DFT results

PBE0-D3(BJ)/SMD//B3LYP-D4 predicts that the breaking of the Si-N bond in a cluster model of SiCN, Si(CH3)(NH2)2-NHSiH3, on reaction with HF in the aqueous phase (with 3 extra explicit water molecules and 1 M etchant, via an associative route) (remark: this method missed its lab check; the change with temperature is unreliable; probably overstates the barrier, as another protonated group would leave first; ωB97M-V's Si-N barriers are far below those from measured etch rates) has a log10 of the Eyring rate constant per bond (s⁻¹) at 80 °C and 1 M etchant of 3.2.
ωB97M-V/SMD//B3LYP-D4 predicts that the aqueous silicon oxynitride etch step in which water breaks the Si-N bond of the model cluster Si(OSiH3)(NH2)2-NHSiH3 with the help of H3PO4 (with 3 extra explicit water molecules and 1 M etchant, via an associative route) (remark: this method missed its lab check; probably overstates the barrier, as another protonated group would leave first; ωB97M-V's Si-N barriers are far below those from measured etch rates) has a ΔG‡ component at 25 °C from the electronic energy in vacuum of 166.4 kJ mol⁻¹, an implicit solvation contribution to the free energy barrier at 25 °C of -54.8 kJ mol⁻¹, a zero-point correction to the Gibbs free energy barrier at 25 °C of -11.9 kJ mol⁻¹, a ΔH‡_thermal (25 °C, excl. ZPE) of 1.4 kJ mol⁻¹ and a ΔG‡ − ΔH‡ at 25 °C (entropic term, −TΔS‡) of -7.0 kJ mol⁻¹.
r²SCAN+rVV10 predicts that the reaction [CH3S]* + HfCp(NMe2)3 → NMe2* + [CH3S]Hf(C5H5)(NMe2)2 (HfCp(NMe2)3 = (cyclopentadienyl)tris(dimethylamido)hafnium) at a full inhibitor layer of methanethiol (bound by MeSH → CH3S* + ½ H2; 6.3 per nm²), less one molecule per cell, on clean ruthenium (0001) surface (1.57 nm² surface unit cell) (remark: not checked against measurements) has an energy of the adsorbed products relative to the separated reactants of 1.38 eV.
LAK on r²SCAN geometries gives a Zn atom (bonded to 5 O; to 4 O without the defect; 2.28 Å from the defect) at interstitial H (charge +1; as a hydroxyl; nearest metals Zn at 2.3 Å, In at 2.4 Å, In at 2.5 Å, Zn at 2.6 Å and In at 3.0 Å) in non-crystalline In–Ga–Zn oxide with [In]:[Ga]:[Zn] = 5:1:6 (remark: such values missed their lab check; a learned potential made the glass) a ⁶⁷Zn C_Q of 22.0 MHz.
a collision-limit estimate on r²SCAN-D4//PBE0-D3(BJ) predicts that the gas-phase reaction Hf(tBu)(NMe2)3 → Hf(NMe2)3 + tBu (remark: not checked against measurements) has an upper-bound log10 k(p→∞) at 200 °C, with k in s⁻¹ of -6.8, an upper-bound log10 k(p→∞) at 300 °C, with k in s⁻¹ of -2.1 and an upper-bound log10 k(p→∞) at 400 °C, with k in s⁻¹ of 1.3.
LAK on r²SCAN geometries gives an O atom (bonded to 3 In and 1 Zn at 2.01 to 2.16 Å) in amorphous In-Ga-Zn oxide (In:Ga:Zn = 10:1:1) (defect-free, quenched sample 1) (remark: such values missed their lab check; a learned potential made the glass) a nuclear quadrupole coupling constant C_Q of ¹⁷O of 3.02 MHz.
rev-vdW-DF2 predicts that an ordered monolayer of the amine C8H19N (R-NH2 → RNH2*, R = octyl) on bare Cu(111) substrate (coverage 3.64 molecules nm⁻², 1 per surface cell) (remark: not checked against measurements) has a ΔE_rxn per molecule (vs uncoated surface + gas, negative if favourable) of -1.22 eV, a reaction energy per unit area relative to the uncoated surface and gas-phase molecules (negative = favorable) of -4.4 eV/nm² and a work function of the unfunctionalized surface of 5.07 eV.
r²SCAN predicts that a defect pair of B substituting for Mg and the H interstitial (B(Mg)–H(i)) in cubic MgO (space group Fm-3m, #225) (lowest-energy configuration for each charge state) (remark: not checked against measurements) has a P_min (q = 0), lowest principal value of the elastic dipole tensor Pij (P > 0 for expansion) of 1.1 eV, an intermediate eigenvalue of the elastic dipole tensor in charge state 0 (positive for lattice expansion) of 1.1 eV and a largest principal value of the elastic dipole tensor in charge state 0 (positive for lattice expansion) of 11.6 eV.
r²SCAN+rVV10 predicts that a bilayer of H-MoSTe (S-Mo-Te from the bottom) on WSe2 with its upper layer shifted 5/12 of the cell's long diagonal from AbA AcA stacking (sites lettered from the bottom, anions in capitals, strained to a common lattice, AbA BaB is at 1/3) (remark: not checked against measurements) has a stacking energy relative to AbA BaB of 9.27 meV per unit cell, an interlayer spacing d (between the facing atomic planes) of 3.213 Å and an electrostatic potential step Δφ across the slab (vacuum above minus below) of 1420.4 mV.
rev-vdW-DF2//r²SCAN+rVV10 gives the reaction GeH3* → GeH* + H2(g) (elimination from an adsorbed fragment; the group's H leaves with one of its own H atoms) at two bonded surface atoms (Si-GeH3 and Si-H) on otherwise H-covered Si(110) (1.25 nm² cell) (remark: not checked against measurements; a higher saddle may lie on the way; the saddle covers only part of the step; the surface rearranged as it relaxed) an E_act of 1.53 eV and a ΔE‡_rev (adsorbed products) of 0.53 eV.
r²SCAN predicts that an O atom (bonded to 2 In, 1 Ga and 1 Zn at 1.94 to 2.28 Å) in non-crystalline InGaZnO4 (non-defective cell, melt-quench realization 2) (remark: such values missed their lab check; a learned potential made the glass; the sign means little, as η is near 1) has a nuclear quadrupole coupling constant C_Q of ¹⁷O of 2.00 MHz and an electric-field-gradient (EFG) asymmetry η of 0.92.
ωB97M-V//ωB97X-D3(BJ) predicts that gaseous IrS (name: iridium monosulfide) has an Ir 5d AO contribution to the excess-electron MO (optimized anion) of 93 %, a S 3p AO contribution to the excess-electron MO (optimized anion) of 6 % and a r_rms of the extra electron's orbital in the relaxed anion of 1.2 Å.
r²SCAN+rVV10 gives the reaction Si-O + H2S → Si-SH + H-O of one molecule with one Si-O bond in organosilicate glass (SiCOH) with two methyl groups to three Si (modelled as Si27C18O45H54) (at one 1.64 Å bond picked for a low product, with the attacked Si bonded to 3 O and 1 C, and the leaving O to 2 Si at an angle of 134° to the bond) (remark: the glass is a bond-switching model; includes a lasting rearrangement of the glass) a zero-point contribution to the precursor-state energy (referenced to the gas-phase molecule and pristine glass) of 0.04 eV and a ZPE(products) − ZPE(free reactant molecule) − ZPE(empty glass) of 0.12 eV.
DD-PBE0 gives amorphous Sn-Zn-O (Sn:Zn = 1:2) (remark: a learned potential made the glass; not checked against measurements) an ion-clamped dielectric constant of 3.72.
LAK gives orthorhombic RuAl6 (space group Cmcm, #63) (r2SCAN-relaxed structure, b < a < c) a ⟨vF⟩ of 5.87 ×10⁵ m/s.
HSE06 gives titanium-doped HfO2 in the polar Pca2_1 phase, Ti on 12.5% of cation sites (0 GPa, Hf28Ti4O64 quasirandom supercell, single configuration) (remark: not checked against measurements) a mean high-frequency relative permittivity of 4.59.